{"compound": "SiH3OC(CH3)(CHC(CH3)(O)) adsorbed on Si-terminated NiSi2(111)", "method": "rev-vdW-DF2", "remark": "this method missed its lab check; a lower, chelated state may have been missed", "adsorption energy (negative values indicate binding) [eV]": -1.76, "E_f (vs. CH4(g), H2O(g), SiH4(g), H2(g)) [eV]": 3.39}
{"compound": "surface-bound SiI3CH2CHCH2 on PtSi (011) in the b < a < c axis setting, Si-terminated", "method": "rev-vdW-DF2", "remark": "this method missed its lab check", "adsorption energy (negative values indicate binding) [eV]": -2.03, "E_f (vs. CH4(g), SiH4(g), HI(g), H2(g)) [eV]": -1.22}
{"compound": "HI adsorbed at the bare (101) facet of anatase-phase TiO2", "system": "non-dissociative adsorption, θ = 0.86 nm⁻²", "method": "HSE06-D3//r²SCAN+rVV10", "remark": "not checked against measurements; at best metastable, as a reacted form is lower in r2SCAN+rVV10", "E_ads (negative for stable adsorption) [eV]": -0.64}
{"compound": "(2,4-dimethylpentadienyl)(ethylcyclopentadienyl)ruthenium adsorbed on bare Mo(110)", "system": "non-dissociative adsorption, θ = 0.89 nm⁻²", "method": "r²SCAN+rVV10", "remark": "this method missed its lab check; partly dissociated, with a bond stretched by over 18%", "E_ads (negative for stable adsorption) [eV]": -3.60}
{"compound": "RuCp2 adsorbed on β-Si3N4(0001) with 6.0 F and 6.0 NH per nm²", "system": "non-dissociative adsorption, θ = 0.67 nm⁻²", "method": "HSE06-D3//r²SCAN+rVV10", "remark": "not checked against measurements", "E_ads (negative for stable adsorption) [eV]": -0.57}
{"compound": "AlMe3 adsorbed on fluorinated wurtzite ZnO(10-10), with 11.9 F per nm²", "system": "non-dissociative adsorption, θ = 0.75 nm⁻²", "method": "ωB97M-V//r²SCAN+rVV10", "remark": "not checked against measurements; counts from the monomer, though the vapour can be largely dimers; the surface is metastable, as it has a lower form; a bond of the surface opens", "E_ads (negative for stable adsorption) [eV]": -1.55}
{"compound": "Ta(NMe2)5 adsorbed on bare β-Ga2O3(010)", "system": "non-dissociative adsorption, θ = 0.73 nm⁻²", "method": "HSE06-D3//r²SCAN+rVV10", "remark": "not checked against measurements; partly dissociated, with a bond stretched by over 18%; the surface is metastable, as it has a lower form; at best metastable, as a reacted form is lower in r2SCAN+rVV10", "E_ads (negative for stable adsorption) [eV]": -3.49}
{"compound": "Co(CH2CHCH2)(CO)3(ads) on (Co,Si)-terminated CoSi(100) with CO(ads) already present at 3.8 nm⁻²", "system": "surface cell area 1.56 nm²", "method": "rev-vdW-DF2", "remark": "this method missed its lab check on clean surfaces", "adsorption energy (negative values indicate binding) [eV]": -2.20}
{"compound": "BuPO3H2 adsorbed on hydroxylated monoclinic HfO2(-111), with 2.3 terminal OH and 2.3 bridging OH per nm²", "system": "non-dissociative adsorption, θ = 0.76 nm⁻²", "method": "RPBE-D3//r²SCAN+rVV10", "remark": "not checked against measurements; at best metastable, as a reacted form is lower in r2SCAN+rVV10", "E_ads (negative for stable adsorption) [eV]": -2.25}
{"compound": "HfCl4 on hydroxylated α-Al2O3 (0001) with 5.1 on-top OH and 5.1 bridging OH groups per nm²", "system": "non-dissociative adsorption, θ = 0.73 nm⁻²", "method": "RPBE-D3//r²SCAN+rVV10", "remark": "not checked against measurements; a bond of the surface opens", "E_ads (negative for stable adsorption) [eV]": -1.53}
{"compound": "OH(ads) on clean Pt(111)", "system": "non-dissociative adsorption, θ = 0.94 nm⁻²", "method": "rev-vdW-DF2", "remark": "the same calculation in r2SCAN+rVV10 missed its lab check", "E_ads (negative for stable adsorption) [eV]": -2.41}
{"compound": "W(CO)6 on an a-InGaZnO4 surface with an OH density of 6.9 nm⁻²", "system": "non-dissociative adsorption, θ = 0.86 nm⁻²", "method": "RPBE-D3//r²SCAN+rVV10", "remark": "not checked against measurements; one small patch, and a learned potential made the glass; the surface is metastable, as it has a lower form", "E_ads (negative for stable adsorption) [eV]": -0.74}
{"compound": "Al(acac)(CH3)2(ads) on Ru(10-11)", "system": "acac: acetylacetonate", "method": "optB88-vdW//rev-vdW-DF2", "remark": "the same calculation in rev-vdW-DF2 missed its lab check", "adsorption energy (negative values indicate binding) [eV]": -2.90, "formation energy (reference phases: Al(s), CH4(g), H2O(g), H2(g)) [eV]": 1.41}
{"compound": "CH2NH on Ru/Si-terminated RuSi(110) (CsCl prototype)", "method": "optB88-vdW//rev-vdW-DF2", "remark": "the same calculation in rev-vdW-DF2 missed its lab check", "adsorption energy (negative values indicate binding) [eV]": -1.19, "formation energy relative to CH4(g), NH3(g) and H2(g) [eV]": 1.16}
{"compound": "surface-bound SiClF3 on silicon-terminated tetragonal MoSi2(112)", "method": "rev-vdW-DF2", "remark": "this method missed its lab check", "adsorption energy (negative values indicate binding) [eV]": -0.28, "E_f (vs. HF(g), SiH4(g), HCl(g), H2(g)) [eV]": -4.92}
{"compound": "surface species Al(C2H5)2(pentane-2,4-dionato) on aluminum/scandium-terminated Al3Sc(111)", "system": "acac: acetylacetonate", "method": "RPBE//rev-vdW-DF2", "remark": "the same calculation in rev-vdW-DF2 missed its lab check", "adsorption energy (negative values indicate binding) [eV]": 0.81, "formation energy (reference phases: Al(s), CH4(g), H2O(g), H2(g)) [eV]": 8.53}
{"compound": "N2 on the mixed aluminum/rhodium-terminated RhAl (110) surface", "method": "RPBE//rev-vdW-DF2", "remark": "the same calculation in rev-vdW-DF2 missed its lab check", "adsorption energy (negative values indicate binding) [eV]": -0.16, "formation energy (reference species: NH3(g), H2(g)) [eV]": 1.45}
{"compound": "HNMe2 adsorbed on a free monolayer of h-BN", "system": "non-dissociative adsorption, θ = 0.74 nm⁻²", "method": "HSE06-D3//r²SCAN+rVV10", "remark": "not checked against measurements", "E_ads (negative for stable adsorption) [eV]": -0.32}
{"compound": "CH4 on the bare Y2O3(111) surface, bixbyite structure", "system": "non-dissociative adsorption, θ = 0.52 nm⁻²", "method": "RPBE-D3//r²SCAN+rVV10", "E_ads (negative for stable adsorption) [eV]": -0.34}
{"compound": "N2O adsorbed on α-quartz SiO2(0001) with 9.7 geminal silanols per nm²", "system": "coverage 0.70 per nm², intact", "method": "HSE06-D3//r²SCAN+rVV10", "remark": "the same calculation in r2SCAN+rVV10 missed its lab check", "E_ads (negative for stable adsorption) [eV]": -0.19}
{"compound": "SiMe3F adsorbed on bare TiN(100)", "system": "non-dissociative adsorption, θ = 0.86 nm⁻²", "method": "rev-vdW-DF2", "remark": "the same calculation in r2SCAN+rVV10 missed its lab check", "E_ads (negative for stable adsorption) [eV]": -0.61}
{"compound": "NO adsorbate on hexagonal La2O3(0001) bearing 10.0 OH per nm² from hydroxylation", "system": "non-dissociative adsorption, θ = 0.83 nm⁻²", "method": "RPBE-D3//r²SCAN+rVV10", "remark": "not checked against measurements; one of several forms of this termination; the surface is metastable, as it has a lower form", "E_ads (negative for stable adsorption) [eV]": -0.29}
{"compound": "O2 on the Si-terminated (021) facet of TiSi2 in the C49 structure (axis convention a < c < b)", "method": "rev-vdW-DF2", "remark": "this method missed its lab check; some starts fell apart, so it may be short-lived", "adsorption energy (negative values indicate binding) [eV]": -2.81, "formation energy (reference species: H2O(g), H2(g)) [eV]": 2.04}
{"compound": "SiI3N(C(CH3)(NCH3))(CH3) adsorbed on Ni-terminated δ-Ni2Si(100) (axes b < a < c)", "method": "optB88-vdW//rev-vdW-DF2", "remark": "the same calculation in rev-vdW-DF2 missed its lab check; a lower, chelated state may have been missed; some starts fell apart, so it may be short-lived", "adsorption energy (negative values indicate binding) [eV]": -2.13, "formation energy relative to CH4(g), NH3(g), SiH4(g), HI(g) and H2(g) [eV]": -0.43}
{"compound": "3-hexyne adsorbed on hydroxylated monoclinic ZrO2(-111), with 4.5 bridging OH per nm²", "system": "non-dissociative adsorption, θ = 0.75 nm⁻²", "method": "rev-vdW-DF2//r²SCAN+rVV10", "remark": "not checked against measurements", "E_ads (negative for stable adsorption) [eV]": -0.67}
{"compound": "Ta(NtBu)(NEt2)3 adsorbed on Si(100)-(2×1), with one H on each dimer atom", "system": "coverage 0.42 per nm², intact", "method": "ωB97M-V//r²SCAN+rVV10", "remark": "not checked against measurements", "E_ads (negative for stable adsorption) [eV]": -0.95}
{"compound": "Cu(hfac)(vtms) adsorbed on Cu(111)", "system": "hfac: hexafluoroacetylacetonate, vtms: vinyltrimethylsilane, SiC5H12", "method": "RPBE//rev-vdW-DF2", "remark": "the same calculation in rev-vdW-DF2 missed its lab check", "adsorption energy (negative values indicate binding) [eV]": 0.81, "formation energy (against Cu(s), CH4(g), SiH4(g), H2O(g), HF(g) and H2(g)) [eV]": 15.94}
{"compound": "CH2CHCHCHCCH adspecies on the Al termination of CuAl2(001) (theta phase)", "method": "r²SCAN+rVV10//rev-vdW-DF2", "remark": "the same calculation in rev-vdW-DF2 missed its lab check", "adsorption energy (negative values indicate binding) [eV]": -3.60, "formation energy (reference species: CH4(g), H2(g)) [eV]": 6.69}
{"compound": "clean Cu2O(111) with adsorbed CF4", "system": "non-dissociative adsorption, θ = 0.81 nm⁻²", "method": "HSE06-D3//r²SCAN+rVV10", "remark": "not checked against measurements; the surface is metastable, as it has a lower form", "E_ads (negative for stable adsorption) [eV]": -0.19}
{"compound": "CH3 adsorbed on monolayer MoS2 (freestanding)", "system": "non-dissociative adsorption, θ = 0.72 nm⁻²", "method": "rev-vdW-DF2//r²SCAN+rVV10", "remark": "not checked against measurements; the gap nearly closes, so it's sensitive to the cell and method", "E_ads (negative for stable adsorption) [eV]": -0.33}
{"compound": "Si2Cl6 adsorbed on bare Ge(100), with buckled dimers (p(2×2))", "system": "coverage 0.78 per nm², intact", "method": "HSE06-D3//r²SCAN+rVV10", "remark": "the same calculation in r2SCAN+rVV10 missed its lab check; at best metastable, as a reacted form is lower in r2SCAN+rVV10", "E_ads (negative for stable adsorption) [eV]": -1.03}
{"compound": "W(110) with adsorbed WI4", "method": "RPBE//rev-vdW-DF2", "remark": "the same calculation in rev-vdW-DF2 missed its lab check; some starts fell apart, so it may be short-lived", "adsorption energy (negative values indicate binding) [eV]": -4.80, "energy of formation from W(s), HI(g) and H2(g) [eV]": -5.14}